1. NaLaCd2Te2S2 (R-3m): G₀W₀@r2SCAN (with r2SCAN's spin-orbit coupling added) computed least direct gap by G0W0 with spin-orbit coupling 2.56 eV, computed excess of the least direct gap over the band gap by G0W0 with spin-orbit coupling 0.00 eV